Calculated properties

Formula	Symmetry	System	Method	QTAIM charge of Os in the site adjacent to the fault plane [e]	Nearest-neighbour distance of Os at the site closest to the fault plane [Å]	Bader charge on Os in the bulk-like region far from the fault [e]	Os nearest-neighbour distance far from the fault plane [Å]	Relaxation volume at a bulk-like site far from the fault plane [Å^3]
Ru	P63/mmc	Os_Ru at the (0001) I1 stacking fault	r2SCAN	-0.14	2.674	-0.11	2.638	0.5